DFT results

crystal; system; functional; remark; entropy of sublimation at 298 K and 1 bar [J/(mol K)]
solid Ni(C12H28NP2Se)2 (C12H28NP2Se has SMILES CC(C)P(N=P([Se-])(C(C)C)C(C)C)C(C)C); 2 formula units per primitive cell of the P21/c molecular crystal; rev-vdW-DF2; "this method missed its lab check on differences between like compounds; probably too high, as the crystal has no thermal expansion or disorder"; 283
Mn(CO)5Cl in the solid state; molecular crystal, orthorhombic, sp. gr. Pnma, 4 f.u. per unit cell; rev-vdW-DF2; "this method missed its lab check on differences between like compounds; probably too high, as the crystal has no thermal expansion or disorder"; 202